Calculated properties

Within DFT-PBEsol, Cu2ZnTiS4 in I-4 is found to have an energy relative to the I-42m structure of -0.89 meV/atom.
orthorhombic Fe<sub>2</sub>NiPt in Cmmm (-3% axial strain in the [001] direction) was studied in LAK, where its density of states within about 0.2 eV of the Fermi level equals 0.552 states/eV per atom, its mean Fermi velocity equals 5.213 10⁵ m/s, its spin polarisation near the Fermi level equals -52.57 % and its largest spin moment on one atom equals 3.118 μB.
Within DFT (LDA), hexagonal Co<sub>5</sub>Pd in P-6m2 is found to have a volume of 10.9 Å³/atom.
Within DFT-PBE, rock salt NV in Fm-3m is found to have a density of states within about 0.2 eV of the Fermi level of 0.868 states/eV per atom, a mean Fermi velocity of 4.288 10⁵ m/s and an energy relative to the WC type structure of 195.0 meV/atom.
cubic LuTl<sub>3</sub> in Pm-3m was studied in DFT-r2SCAN, where its mean Fermi velocity equals 7.104 10⁵ m/s.
Ni2In3 in P-3m1 (on the lattice of Pd2In3) was studied in DFT-PBEsol, where its density of states within about 0.2 eV of the Fermi level equals 0.375 states/eV per atom.
Within WC, orthorhombic Al<sub>2</sub>La<sub>3</sub>O<sub>9</sub>Ti in Cmmm is found to have a net moment of 0.06 μB/atom.
Within DFT-PBEsol, Na2H2AsI in Pm is found to have an energy of formation of -0.59 eV/atom.